{"compound": "(10-11)-oriented Pt6Y2P surface", "space_group": "R-3m, no. 166", "system": "14.0 Å thick film", "method": "PBEsol", "electron work function [eV]": 4.23}
{"compound": "ordered In0.75Al0.125Ga0.125Sb", "space_group": "Amm2, no. 38", "method": "MS2", "remark": "doubtful: it includes the strain energy of another functional's geometry", "ΔEf [eV per atom]": -0.10}
{"compound": "laitakarite (Bi4Se3)", "system": "tungsten on the bismuth site (3-fold site), site fraction 1/16", "method": "rVV10", "substitutional energy [eV]": 4.16}
{"compound": "Mn3Fe6Si2Ge", "space_group": "Immm", "method": "PET-OMat-S (machine-learned potential)", "ΔEf [eV per atom]": -0.28}
{"compound": "SrSbO2Cl", "space_group": "Cmcm", "system": "(100) surface, 11.3 Å film", "method": "HSE06", "calculated E_gap [eV]": 2.87}
{"compound": "Pt5Rh3", "space_group": "I4/mmm, no. 139", "method": "r²SCAN", "lattice constant a [angstrom]": 5.503, "c lattice constant [angstrom]": 7.766}
{"compound": "In2Te", "space_group": "Cmcm", "system": "(010) surface, 6.5 Å film", "method": "MS0", "D(E) averaged from about 0.2 eV below to about 0.2 eV above EF [states/eV per atom]": 0.348}
{"compound": "(001)-oriented Y2SrF8 surface", "space_group": "C2, no. 5", "system": "5.1 Å thick film", "method": "HSE06", "VBM depth below vacuum [eV]": 9.73}